{"formula": "MgCr2S4", "sg": "Fd-3m", "xc": "r²SCAN", "largest atomic magnetic moment [μB]": 2.80, "magnetization [T]": 0.53, "lowest energy among non-FM spin configurations, referenced to FM [meV per magnetic atom]": 9}
{"formula": "Ba2(O2)F2", "sg": "C2/m, No. 12", "xc": "r²SCAN+rVV10", "E_form [eV/atom]": -3.2}